Calculated properties

## amorphous Co60Si20Zr12Mo8
r2SCAN meta-GGA results
remark: a learned potential made the glass
density: 7.81 g/cm³